{"compound": "triclinic TlTaBr5Cl3", "space_group": "P-1, #2", "method": "HSE06", "calculated minimum vertical gap between the valence and conduction bands [eV]": 2.65, "calculated band gap in the presence of spin-orbit coupling [eV]": 2.57}
{"compound": "trigonal KLiSiF6", "space_group": "P-31c, #163", "method": "HSE06", "calculated band gap Eg [eV]": 9.87}
{"compound": "hexagonal MgCuIn", "space_group": "P-62m, #189", "method": "r²SCAN, from the optical spectrum", "ωp,intra [eV]": 6.26}
{"compound": "rhombohedral TlPbF3", "space_group": "R3c, #161", "method": "rev-vdW-DF2", "calculated band gap Eg [eV]": 3.59}